First-principles data

Within HSE06, a pair made of Al-site Zr and Al-site Zr in α-aluminum(III) oxide (charge -1, spin 1/2, about Ci symmetry, nucleus: Al with 6 O at 1.85 to 2.00 Å, 2.91 Å from the atom with the most spin, mean of 2 alike) is found to have an e²qQ/h of ²⁷Al of 2.66 MHz, a quadrupole asymmetry parameter of 0.25, a local spin population from Voronoi analysis of 0.003 electrons, a s-orbital spin population in the atom's PAW sphere of 0.001 electrons and a d-projected spin magnetization within the atom's PAW sphere of 0.001 electrons. A pair made of Al-site B and Al-site Ga in aluminium nitride (charge +1, spin 1/2, about C1 symmetry, nucleus: Al with 4 N at 1.87 to 1.90 Å, 1.9 Å from the atom with the most spin) was studied in HSE06, where its e²qQ/h of ²⁷Al equals 5.60 MHz, its quadrupole asymmetry parameter equals 0.02, its local spin population from Voronoi analysis equals 0.002 electrons, its s-orbital spin population in the atom's PAW sphere equals -0.003 electrons, its spin-up minus spin-down p occupation in the atom's PAW sphere equals -0.004 electrons and its d-projected spin magnetization within the atom's PAW sphere equals 0.004 electrons.